compound & space group & functional & B$_0$ [GPa] \\
\hline
Sc$_2$MgNi$_3$ intermetallic & P4/mmm & r2SCAN & 106 \\
La$_2$NiRh$_3$Ga$_4$ intermetallic & P$\bar{4}$m2 & r2SCAN & 116 \\
CaMgGa3 & I-4m2 & r2SCAN & 56 \\
titanium zinc silicide Ti$_4$ZnSi$_7$ & I$\bar{4}$m2 & r2SCAN & 135 \\
Ca$_4$AgAl intermetallic & P4/mmm & r2SCAN & 27 \\
C$_{16}$H$_{24}$Br$_2$O$_8$ & P$\bar{1}$ & r2SCAN+rVV10 & 14 \\
Zr4TiZn & P4/mmm & r2SCAN & 97 \\
LaCo$_4$Zn$_8$ intermetallic & I4/mmm & r2SCAN & 105 \\
calcium gold aluminum silicide Ca$_2$Au$_3$Al$_4$Si$_2$ & Cmmm & r2SCAN & 93 \\
SnBrCl & Pnma & r2SCAN+rVV10 & 18 \\
ScCu$_4$Ag intermetallic & F$\bar{4}$3m & r2SCAN & 132 \\
NbPt2 & Immm & r2SCAN & 264 \\